Computed values

Te2AsPSe (C2/m) | B1WC (remark: doubtful: it includes the strain energy of another functional's geometry) | ΔH_mix relative to Te2As2Se (R-3m) and Te2P2Se (R-3m): 8.076 meV/atom
trigonal CdPb2I6 (P-31m), -2.25% biaxial (0001) strain at constant perpendicular cell length | DD-RSH-CAM | calculated direct band gap: 3.783 eV
gamma′-Ni3Al (Pm-3m), +2.4% biaxial strain in the (110) plane | WC (remark: doubtful: the smearing may have much effect on the result) | net spin moment: 0.2 Bohr magnetons per atom; vs observed: unstrained Ni3Al (Pm-3m): saturation moment per atom 0.0563 μB (magnetization measurement)
rhombohedral La2MgGeO6 (R-3) | HSE06 | calculated direct band gap: 6.269 eV